DFT results

When chlorine substituting for nitrogen in aluminum nitride (AlN) (net spin 0 μB at charge +2 and 1 μB at charge +1) is calculated with DD-r2SCAN, the ΔQ in the one-dimensional configuration coordinate diagram (+2/+1) is 1.90 amu^½ Å and the largest shift in atomic position between the relaxed +2 and +1 charge states is 0.24 Å. When a hydrogen interstitial neighboring an oxygen vacancy in ordered Hf₀.₅Zr₀.₅O₂ (Pc) (on the O site with 1 Hf + 2 Zr neighbours at a mean 2.11 Å, net spin 0 μB at charge -1 and 1 μB at charge -2, in a metastable form at charge -1) is calculated with DD-r2SCAN, the ΔQ in the one-dimensional configuration coordinate diagram (-1/-2) is 3.20 amu^½ Å and the largest shift in atomic position between the relaxed -1 and -2 charge states is 0.24 Å. When a hydrogen interstitial in gallium phosphide (GaP) (net spin 0 μB at charge +1 and 1 μB at charge 0, in a metastable form at charge +1) is calculated with HISS (remark: one charge is never the lowest (negative U)), the ΔQ in the one-dimensional configuration coordinate diagram (+1/0) is 3.73 amu^½ Å and the largest shift in atomic position between the relaxed +1 and 0 charge states is 0.42 Å. When interstitial O atom in the vicinity of the a-Al₂O₃/a-In₃GaZn₂O₈ interface (5.0 Å into the amorphous Al2O3 from interface 2, bonded to 2 Al + 1 O at charge 0, bonded to 3 Al at charge -2) is calculated with HSE06 (remark: one site in one model; its depth differs with its charge; this method missed its lab check; includes rebonding), the ΔQ = (Σ mi ΔR_i²)^½ between charge states 0 and -2 is 14.9 amu^½ Å. When an O vacancy near the interface of HfO2/SiO2 on Si(001) (model 2) (2.0 Å into the amorphous HfO2 from interface 3, the second interface of SiO2 with HfO2, at a site bonded to 3 Hf) is calculated with HSE06 (remark: one site in one model; one charge is only metastable; the defect moves or rebonds away from this site; a nearby site is lower; a lower state of another sort isn't counted; a lower structure may be missing; this method missed its lab check; includes rebonding), the ΔQ = (Σ mi ΔR_i²)^½ between charge states +2 and +1 is 23.2 amu^½ Å. We ran DD-r2SCAN on a zinc vacancy in zinc telluride (ZnTe) (net spin 0 μB at charge 0 and 1 μB at charge -1) (remark: the spin is unsure) and found that its ΔQ in the one-dimensional configuration coordinate diagram (0/-1) is 14.27 amu^½ Å and its largest shift in atomic position between the relaxed 0 and -1 charge states is 0.72 Å. When carbon substituting for aluminum in alpha-alumina (R3̄c) (net spin 1 μB at charge -2 and 2 μB at charge -3) is calculated with DD-r2SCAN (remark: one charge is never the lowest (negative U); the spin is unsure), the ΔQ in the one-dimensional configuration coordinate diagram (-2/-3) is 2.21 amu^½ Å and the largest shift in atomic position between the relaxed -2 and -3 charge states is 0.36 Å. When Al on Sn's site in rutile SnO2 (P42/mnm) (net spin 2 μB at charge +1 and 1 μB at charge 0) is calculated with DD-r2SCAN, the ΔQ in the one-dimensional configuration coordinate diagram (+1/0) is 3.22 amu^½ Å and the largest shift in atomic position between the relaxed +1 and 0 charge states is 0.19 Å. When silicon substituting for lanthanum in hexagonal lanthanum oxide (P3̄m1) (net spin 1 μB at charge 0 and 0 μB at charge -1, in a metastable form at charge 0) is calculated with DD-r2SCAN (remark: one charge is never the lowest (negative U)), the ΔQ in the one-dimensional configuration coordinate diagram (0/-1) is 2.95 amu^½ Å and the largest shift in atomic position between the relaxed 0 and -1 charge states is 0.29 Å. We ran DD-r2SCAN on an oxygen interstitial neighboring a fluorine interstitial in silicon (Si) (net spin 1 μB at charge 0 and 0 μB at charge -1, in a metastable form at charge -1) (remark: one charge is never the lowest (negative U); one charge would lose its carrier to a band) and found that its ΔQ in the one-dimensional configuration coordinate diagram (0/-1) is 1.51 amu^½ Å and its largest shift in atomic position between the relaxed 0 and -1 charge states is 0.26 Å. When lutetium substituting for hafnium neighboring indium substituting for hafnium in monoclinic hafnium oxide (P2₁/c) (net spin 1 μB at charge -1 and 0 μB at charge -2, in a metastable form at charge -1) is calculated with r²SCAN (remark: one charge is never the lowest (negative U); the pair isn't bound at some charges; depends on the cell's size), the ΔQ in the one-dimensional configuration coordinate diagram (-1/-2) is 0.73 amu^½ Å and the largest shift in atomic position between the relaxed -1 and -2 charge states is 0.03 Å. We ran HISS on Ag on Mg's site in MgO (Fm-3m) (net spin 1 μB at charge 0 and 0 μB at charge -1) and found that its ΔQ in the one-dimensional configuration coordinate diagram (0/-1) is 1.49 amu^½ Å and its largest shift in atomic position between the relaxed 0 and -1 charge states is 0.14 Å. When antimony substituting for gallium in beta-gallium oxide (C2/m) (on the Ga site with 6 O neighbours at a mean 2.00 Å, net spin 1 μB at charge +1 and 0 μB at charge 0) is calculated with HSE06 (remark: one charge is never the lowest (negative U)), the ΔQ in the one-dimensional configuration coordinate diagram (+1/0) is 2.25 amu^½ Å and the largest shift in atomic position between the relaxed +1 and 0 charge states is 0.21 Å. We ran HISS on copper substituting for zinc in sphalerite (zinc sulfide) (net spin 1 μB at charge 0 and 0 μB at charge -1) and found that its ΔQ in the one-dimensional configuration coordinate diagram (0/-1) is 1.69 amu^½ Å and its largest shift in atomic position between the relaxed 0 and -1 charge states is 0.08 Å. When Ni on Y's site in cubic Y2O3 (Ia-3) (on the Y site with 6 O neighbours at a mean 2.28 Å, net spin 1 μB at charge -2 and 0 μB at charge -3, in a metastable form at charge -2) is calculated with HISS (remark: it has rearranged away from the named sites), the ΔQ in the one-dimensional configuration coordinate diagram (-2/-3) is 4.09 amu^½ Å and the largest shift in atomic position between the relaxed -2 and -3 charge states is 0.48 Å. We ran DD-r2SCAN on Ti on B's site in cubic BAs (F-43m) (net spin 0 μB at charge +1 and 1 μB at charge 0, in a metastable form at charge +1) and found that its ΔQ in the one-dimensional configuration coordinate diagram (+1/0) is 0.58 amu^½ Å and its largest shift in atomic position between the relaxed +1 and 0 charge states is 0.02 Å.